First-principles data

[HSE] LaCoO3 (lanthanum cobalt oxide) (space group Pnma), (001) slab, d_slab = 10.8 Å: ionization potential = 6.26 eV
[GGA-PBEsol] scandium zinc nitride Sc2ZnN (space group Cmcm), (001) slab, d_slab = 13.3 Å: density of states within about 0.2 eV of the Fermi level = 0.691 states/eV per atom
[HSE] intermetallic Zr5AlPb2 (space group C2/c), gallium atom occupying an aluminum lattice site, on 1 of 4 sublattice sites: density of states within about 0.4 eV of the Fermi level = 0.699 states/eV per atom
[r²SCAN] lanthanum bismuth selenide La3BiSe2 (space group P-3m1): density of states within about 0.4 eV of the Fermi level = 0.511 states/eV per atom
[r²SCAN] intermetallic Ba2SrAu3In9 (space group Fmm2): density = 8.025 g/cm³, mean distance to the nearest neighbour = 2.935 Å, lattice constant a = 6.729 Å, lattice constant b = 20.13 Å, lattice constant c = 12.14 Å, mean distance from Ba to its 16 nearest neighbours = 3.747 Å
[HSE] barium rhodium germanide BaRh2Ge2 (space group I4/mmm), (101) slab, d_slab = 7.9 Å: computed band gap = 0.00 eV
[r²SCAN] Bi2Br2MgMnS4 (space group C2/m), (100) slab, d_slab = 12.5 Å (remark: not the ground state): largest spin moment on one atom = 4.428 μB
[MS-PBEl] As4Ba4Bi3Pd8Sb (space group Amm2) (remark: doubtful: it includes the strain energy of another functional's geometry): energy of mixing from BaPd2AsSb and BaPd2AsBi in the I4/mmm structure = 0.034 meV/atom
[r2SCAN+SOC] Ca2Pd3Sb2 (space group C2/m), neutral Sb vacancy, 28-atom cell, from the pure elements (remark: doubtful: it includes the strain energy of another functional's geometry): formation energy = 2.23 eV
[GGA-PBEsol] Ca2Pt4CuSi3 (space group P-4m2), neutral Ca-on-Si antisite (4-fold site), 30-atom cell, from the pure elements: formation energy = 1.01 eV
[LDA] platinum bismuth sulfide PtBiS (space group P2_13) (remark: doubtful: it includes the strain energy of another functional's geometry): formation energy = -0.36 eV per atom
[GGA-PBEsol] ordered AlAs0.5Sb0.5 (space group R-3m), (010) slab, d_slab = 7.6 Å: mean distance to the nearest neighbour = 2.572 Å, distance between the film's outermost nuclei = 6.035 Å, shortest distance between two atoms = 2.508 Å
[GGA-PBEsol] ZnSiO3 (zinc metasilicate) (space group Ibam), antimony atom occupying a silicon lattice site, on 1 of 12 sublattice sites: lattice constant a = 9.322 Å, lattice constant b = 10.77 Å, lattice constant c = 5.594 Å, mean distance from the doped site to its 4 nearest neighbours = 1.966 Å, change in volume per atom = 0.247 %
[PBEsol+DMFT] Mn3Ga2Al (space group Cmmm), (100) surface, 5.7 Å film: largest lasting moment of a d shell in the paramagnet = 3.482 μB, largest instantaneous moment of a d shell = 3.630 μB
[r²SCAN] CoPS (cobalt phosphosulphide) (space group P2_13): lattice constant a = 5.405 Å
[HSEsol] Nb6WAl (space group Pm-3): density of states within about 0.4 eV of the Fermi level = 0.642 states/eV per atom
[GGA-PBEsol] Y3Ni6Al2 (space group Im-3m), La substituting for Y, 1 in 12: density of states within about 0.4 eV of the Fermi level = 0.675 states/eV per atom
[PET-MAD-S 1.6 (machine-learned potential)] AlAsGa2N2 (space group P3m1), zinc atom occupying an aluminum lattice site (3-fold site), on 1 of 6 sublattice sites: substitution energy = 0.99 eV
[r2SCAN+rVV10] manganese aluminum telluride MnAlTe4 (space group P2/m): net magnetic moment = 0.45 μB per atom
[MACE-MPA-0 (machine-learned potential)] V2MnRu3 (space group P4/mmm) (remark: not the ground state; without LO-TO splitting): highest zone-center phonon frequency = 258 cm⁻¹
[HSE] strontium gallium arsenide Sr3Ga2As4 (space group C2/m): density of states within about 0.4 eV of the Fermi level = 0.029 states/eV per atom
[MACE-MPA-0 (machine-learned potential)] intermetallic La2Pt3Sn (space group P6_3/mmc), antimony atom occupying a tin lattice site, on 1 of 6 sublattice sites: substitution energy = -0.61 eV
[r2SCAN+SOC] intermetallic Hf6Zr2Mn (space group P-62m), neutral hafnium on the zirconium site, vs. pure elements, 27 atoms/cell (remark: doubtful: it includes the strain energy of another functional's geometry): formation energy = -0.01 eV
[PET-OMat-S+D3(BJ) (machine-learned potential)] hafnium tin selenide Hf2SnSe6 (space group C2/m), neutral selenium self-interstitial, vs. pure elements, 27 atoms/cell: formation energy = 1.32 eV
[r²SCAN] intermetallic TaCuAl6 (space group P4/mmm), zinc atom occupying a copper lattice site, on 1 of 4 sublattice sites: lattice constant a = 3.889 Å, lattice constant c = 8.125 Å, mean distance from the doped site to its 12 nearest neighbours = 2.786 Å, change in volume per atom = 0.938 %
[LDA] CdPSbSn (space group Cc): bulk modulus = 55 GPa
[r2SCAN+rVV10] intermetallic HfRhNiZn (space group I-4m2), (100) slab, d_slab = 4.0 Å: work function = 4.22 eV
[PET-OMAD-S (machine-learned potential)] palladium rhodium selenide PdRhSe3 (space group R-3), scandium atom occupying a rhodium lattice site, on 1 of 6 sublattice sites: substitution energy = -2.10 eV
[rev-vdW-DF2] aluminum indium selenide AlIn2Se3 (space group P1), two-dimensional structure, 2 ML: mean electron effective mass = 0.17 electron masses
[HSE] L12 Mn3Sb (space group Pm-3m), (111) surface, 8.7 Å film: computed band gap = 0.00 eV
[BEEF-vdW] intermetallic Ni2InSn (space group Pmm2), neutral tin vacancy (site 3 of 3), vs. pure elements, 24 atoms/cell (remark: doubtful: it includes the strain energy of another functional's geometry): formation energy = 1.16 eV
[r²SCAN] intermetallic Ca5Pt2 (space group P-1): lattice constant a = 6.668 Å, lattice constant b = 7.616 Å, lattice constant c = 8.731 Å